Calculated properties

With scalar-relativistic MP2, we obtain for the xenon–thallium neutral-atom pair in isolation (lowest state found, head-on (180° c.m. scattering), c.m. energies) (remark: not checked against measurements) a distance of closest approach (at 300 eV) of 1.058 Å and a distance of closest approach (at 3000 eV) of 0.579 Å.
With scalar-relativistic MP2, we obtain for the titanium–hafnium neutral-atom pair in isolation (lowest state found, head-on (180° c.m. scattering), c.m. energies) (remark: not checked against measurements; lacks spin-orbit coupling, which matters here; far from CCSD(T), as second order isn't enough) a distance of closest approach (at 3 eV) of 1.589 Å, a distance of closest approach (at 10 eV) of 1.458 Å and a distance of closest approach (at 30 eV) of 1.282 Å.